DFT results

Au$_{7}$Zn$_{2}$Ga$_{2}$(010) surface in No. 44, 6.2 Å thick film by HISS (remark: doubtful: the k-mesh, or the interpolation on it, may be too coarse) -> work function φ 4.56 eV
NbAu4 in I4/mmm, (101) surface, 5.7 Å film by HSE06 -> work function φ 4.68 eV
IrNi$_{5}$Zn$_{4}$(110) surface in No. 123, 5.6 Å thick film by r²SCAN -> work function φ 4.72 eV
Sc5CO5 in C2/m, (100) surface, 4.7 Å film by HSEsol -> work function φ 2.20 eV